DFT results

Q: What does r2SCAN give for Ba-doped monoclinic HfO2 (P21/c) with Ba on 3.12% of cation sites and charge-compensating vacancies on 1.56% of O sites (εxx = εyy = -3% referred to the polar phase's (001) plane, this phase's own lowest-energy orientation, one SQS realization, Hf31BaO63) (remark: not checked against measurements)?
A: The smallest pseudocubic lattice constant is 4.882 Å, the bpc (apc ≤ bpc ≤ cpc) is 5.111 Å and the longest cell edge in the pseudocubic setting is 5.413 Å.

Q: What does r2SCAN+rVV10 give for MoO2Cl2 adsorbed on bare Si0.5Ge0.5(100), with buckled dimers (p(2×2)) (coverage 0.82 per nm², reacted: split into MoO2Cl (on Ge and Si) and Cl (on Si), 1 Mo-Cl bond opened) (remark: this method missed its lab check; one random arrangement of the alloy; other products may be lower)?
A: The energy of reactive adsorption from the gas phase, negative for exothermic adsorption is -3.03 eV.

Q: What does r2SCAN-D4//ωB97X-D3(BJ) give for the gas-phase ligand-exchange reaction GaF3 + SiH2Cl2 → GaHF2 + SiHCl2F (remark: not checked against measurements)?
A: The activation enthalpy at 298 K relative to the separated reactants on the singlet surface is -6.3 kJ mol⁻¹.

Q: What does r2SCAN on r2SCAN+rVV10 geometries give for a Cl atom (bonded to Si) of intact adsorbed SiCl4 on pristine Ir(111) (adsorbed at a surface density of 0.98 × 10¹⁴ per cm²) (remark: at best metastable, as a reacted form is lower; a charge-transfer final state, so the main line may lie higher)?
A: The Bader charge of Cl with the core hole (hole charge included) is -0.05 e and the Bader electrons gained by the adsorbate upon core-hole creation (overestimates the charge transfer) is 0.74.

Task: estimate the HSE06 on r2SCAN geometries result for an O atom (bonded to 1 In and 3 Zn; 2.89 Å from the defect) at interstitial H (charge -1; as a hydroxyl; nearest metals Zn at 2.4 Å, Zn at 2.4 Å, Zn at 2.5 Å, Zn at 2.5 Å and Ga at 2.6 Å) in low-density a-InGaZnO4 (ρ = 4.75 g/cm³) (remark: such values missed their lab check; a learned potential made the glass; it may ionize in a larger cell; metals trap two of the electrons, and in HSE06 such forms are almost never as stable as charge +1).
Answer: ¹⁷O quadrupole coupling constant (C_Q) 0.97 MHz

Task: estimate the a collision-limit estimate on CCSD(T)//PBE0-D3(BJ) result for the gas-phase reaction SiMe3(dmp) → SiMe3 + dmp (dmp: 3-dimethylaminopropyl) (remark: not checked against measurements).
Answer: log10(k∞,max/s⁻¹) at 200 °C -20.9, log10(k∞,max/s⁻¹) at 300 °C -13.6 and log10(k∞,max/s⁻¹) at 400 °C -8.6

Task: estimate the B2GP-PLYP-D3(BJ)//ωB97X-D3(BJ) result for the gas-phase ion-pair formation e⁻ + InCl(OiPr) → In(OiPr)⁺ + Cl⁻ + e⁻ (remark: not checked against measurements).
Answer: minimum energy thermochemically required for the reaction at 0 K 6.72 eV

Q: What does binary-encounter-Bethe (BEB) theory on Hartree-Fock orbitals with an ωB97M-V threshold give for gaseous TiCpMe (name: (cyclopentadienyl)(methyl)titanium) (remark: not checked against measurements; Hartree-Fock's electronic state may differ from DFT's)?
A: The total electron impact ionisation cross-section at 50 eV is 17.1 Å², the total electron impact ionisation cross-section at 70 eV is 18.0 Å², the total electron impact ionisation cross-section at 100 eV is 17.4 Å², the total electron impact ionisation cross-section at 200 eV is 13.8 Å², the total electron impact ionisation cross-section at 500 eV is 8.09 Å² and the total electron impact ionisation cross-section at 1000 eV is 4.91 Å².

Task: estimate the dielectric-dependent range-separated hybrid r2SCAN result for substrate-free 1L 2H-MoSe2 containing an intralayer Li interstitial.
Answer: ground-state charge for electron chemical potential at midgap 0.00 e, most positive stable charge state 0.00 e and most negative stable charge state -1 e

Task: estimate the r2SCAN+rVV10 with HSE06 band edges + a hydrogenic model with r2SCAN's band mass result for the point defect Y_Mo in 3R-molybdenum(IV) sulfide (space group R3m) (remark: the carriers may be the host's own; less sure for a partly filled d or f shell; this method missed its lab check).
Answer: (0/−) thermodynamic transition level above the valence band edge 0.08 eV and (0/−) thermodynamic transition level below the conduction band edge 1.34 eV

Task: estimate the transition-state theory with Eckart tunneling on ωB97M-V//ωB97X-D3(BJ) result for gas-phase abstraction from GeCl4 by CH3 to form GeCl3 and CH3Cl.
Answer: log10 of the ratio of reaction rate to collision rate at 100 °C in the high-pressure limit -13.5, log10 of the ratio of reaction rate to collision rate at 200 °C in the high-pressure limit -11.4, log10 of the ratio of reaction rate to collision rate at 300 °C in the high-pressure limit -10.0 and log10 of the ratio of reaction rate to collision rate at 400 °C in the high-pressure limit -9.1

Task: estimate the DD-RSH-CAM result for interstitial O in CaF2 (space group Fm-3m) (remark: a lower state may be missing; the guest may have taken a host atom's site; this method missed its lab check).
Answer: lowest stable charge state -2 e

Task: estimate the r2SCAN+rVV10 result for ZrO2 in the tetragonal P42/nmc phase with 3.12% anion-site N substitution and compensating vacancies on 1.56% of the O sites (sharing the in-plane lattice of the polar phase's (111) film at 0% biaxial strain, in the orientation where its own energy is lowest, Zr32O61N2 computational cell) (remark: this method missed its lab check).
Answer: mean strain-clamped static permittivity, electronic plus ionic 43.5, strain-clamped static relative permittivity normal to the film, c axis at about 55° to the normal 43.1, smallest principal component of the clamped static dielectric tensor 19.8, intermediate principal component of the static permittivity tensor (clamped) 54.7 and largest principal static εr at constant strain 56.1

Task: estimate the transition-state theory on r2SCAN+rVV10 result for the reaction Hf(NMe2)4 → C8H23HfN4* + H* (by C-H scission; Hf(NMe2)4 = tetrakis(dimethylamido)hafnium) at a full inhibitor layer of methanesulfonic acid (bound by MeSO3H → CH3SO3* + ½ H2; 5.4 per nm²) on bare Cu(111) surface (1.48 nm² surface unit cell, gas-phase pressure of 10 Pa) (remark: not checked against measurements; an inhibitor lifts off the surface, over an unknown barrier; an unconfirmed saddle; includes a rearrangement of the surface; the inhibitors move aside, over an unknown barrier; the reference layer relaxed to a lower form; with estimated vibrations).
Answer: log10(r_net / s⁻¹) per site at 150 °C, competing reactions neglected -11.7, log10(r_net / s⁻¹) per site at 250 °C, competing reactions neglected -10.5 and log10(r_net / s⁻¹) per site at 350 °C, competing reactions neglected -9.6

Task: estimate the HSE06 on r2SCAN geometries result for an O atom (bonded to 1 In and 2 Ga; 2.36 Å from the defect) at an O vacancy holding one H (charge +1; as H on metal; the missing O was bonded to 1 In and 3 Ga; nearest metals Ga at 1.6 Å, Ga at 2.3 Å, In at 2.4 Å, Ga at 2.5 Å and Ga at 3.1 Å) in non-crystalline In–Ga–Zn oxide with [In]:[Ga]:[Zn] = 1:3:2 (remark: such values missed their lab check; a learned potential made the glass).
Answer: ¹⁷O quadrupole coupling constant (C_Q) 6.06 MHz

Task: estimate the transition-state theory on optB88-vdW//r2SCAN+rVV10 result for pyridine adsorbed on clean (100) surface of TiN (surface cell area 1.16 nm²) (remark: not checked against measurements).
Answer: Arrhenius activation energy of molecular desorption at 250 °C 1.04 eV, log10(k_des/s⁻¹) for molecular desorption at 150 °C 5.8, log10(k_des/s⁻¹) for molecular desorption at 250 °C 8.2, log10(k_des/s⁻¹) for molecular desorption at 350 °C 9.8 and log10(k_des/s⁻¹) for molecular desorption at 450 °C 10.9

Task: estimate the HSE06 (partly with r2SCAN force constants) + T-matrix and Boltzmann transport result for Fe on C's site in 4H-SiC (space group P63mc) (4H polytype, quasi-cubic (k) C site, charge +2, 2 unpaired electrons, Fe relaxed off the site, no free-carrier scattering, 1e20 defects/cm³) (remark: the same calculation in r2SCAN missed its lab check on dopants that give free carriers; the defect's scattering is probably a little low; leaves out scattering by the defect's spin or reorientation; may not be converged in the phonon mesh; from a small supercell, whose images affect the defect strongly).
Answer: κL (⊥ c, 300 K) 170 W m-1 K-1 and c-axis lattice thermal conductivity κL at 300 K 153 W m-1 K-1

Q: What does r2SCAN with half a core hole give for an O atom (neighbours In at 2.15 Å (which has 5 O), In at 2.16 Å (5 O), In at 2.30 Å (6 O), In at 2.33 Å (6 O); 1.95 Å from the defect) at an O vacancy (charge +2; the missing O was bonded to 4 In; nearest metals In at 2.0 Å, In at 2.2 Å, In at 2.3 Å, In at 3.0 Å and Ga at 3.2 Å) in amorphous indium gallium oxide with an atomic In:Ga ratio of 3:1 (1 eV broadening applied, energy calibrant: measured ZnO peak) (remark: such values missed their lab check; a learned potential made the glass)?
A: The onset energy of the oxygen K-edge NEXAFS spectrum at the 0.25 Mb level is 530.89 eV, the normalized first moment of the O K-edge XAS spectrum over 528–548 eV is 538.26 eV, the energy position of peak 1 of 3 in the O K-edge X-ray absorption near-edge structure is 532.7 eV, the O K-edge absorption peak energy (2nd of 3 peaks) is 539.4 eV and the O K-edge absorption peak energy (3rd of 3 peaks) is 546.4 eV.

Q: What does LDA give for boron-doped wurtzite AlN (8.33% of cation sites) with dopants only in alternate basal planes (supercell of Al44B4N48, σij = 0 for all components) (remark: the same calculation in r2SCAN+rVV10 missed its lab check)?
A: The ordinary component of the high-frequency dielectric tensor, E ⊥ c is 4.53 and the high-frequency dielectric constant parallel to the c axis is 4.73.

Task: estimate the HSE06-D3(BJ)//r2SCAN+rVV10 with a CCSD(T) cluster correction result for the etch step (*O)2SiF2 + HF(g) + HF(g) → (*O)SiF3 + *OH + HF(g) (HF breaking the Si-O back bond, with a second HF as the proton's relay; once the site has reacted with 1 HF) on F-terminated α-cristobalite SiO2(101) (4.9 F nm⁻²) (cell area 1.63 nm²) (remark: not checked against measurements).
Answer: pre-reaction coadsorption energy of the two molecules (negative values indicate binding) -0.50 eV, energy of reaction for infinitely separated reactants and products -0.13 eV and relative energy of the adsorbed product state (separated reactants = 0) -0.34 eV

Q: What does binary-encounter-Bethe (BEB) theory on Hartree-Fock orbitals with an ωB97M-V threshold give for gaseous HfF3(NMe2) (name: (dimethylamido)trifluorohafnium) (remark: not checked against measurements; Hartree-Fock's electronic state may differ from DFT's)?
A: The electron-impact ionization rate constant (Maxwellian EEDF, Te = 2 eV) is 2.2e-16 m³/s, the electron-impact ionization rate constant (Maxwellian EEDF, Te = 3 eV) is 1.6e-15 m³/s, the electron-impact ionization rate constant (Maxwellian EEDF, Te = 5 eV) is 1.1e-14 m³/s and the electron-impact ionization rate constant (Maxwellian EEDF, Te = 10 eV) is 6.9e-14 m³/s.

Q: What does ωB97X-D3(BJ) give for the reactant complex of the gas-phase oxidative addition CoCp(CO) + H2O → CoHCp(OH)(CO) (S = 1)?
A: The d(O–H) for the bond broken by the reaction is 0.97 Å, the Mayer bond order (MBO) of the O–H bond cleaved during the reaction is 0.97, the Co–O separation for the bond created by the reaction is 2.25 Å, the cobalt-oxygen bond order from Mayer analysis for the bond that the reaction forms is 0.22, the Co–H separation for the bond created by the reaction is 2.66 Å and the cobalt-hydrogen bond order from Mayer analysis for the bond that the reaction forms is 0.00.

Q: What does ωB97M-V//ωB97X-D3(BJ) give for the reactant complex of the gas-phase insertion WH2Cp2 + SiCl2 → WH(SiHCl2)Cp2 (singlet) (remark: not checked against measurements)?
A: The H − H(separated reactants) at 298 K is -65.9 kJ mol⁻¹.

Task: estimate the RPBE//rev-vdW-DF2 result for AlH2(C5H7O2) at the Al/Co-terminated CoAl (110) surface (acac: acetylacetonate) (remark: the same calculation in rev-vdW-DF2 missed its lab check on binding energies; some starts fell apart, so it may be short-lived).
Answer: Gibbs adsorption energy within the harmonic approximation at 200 °C and 10 Pa -1.13 eV, Gibbs adsorption energy within the harmonic approximation at 300 °C and 10 Pa -0.85 eV and Gibbs adsorption energy within the harmonic approximation at 400 °C and 10 Pa -0.58 eV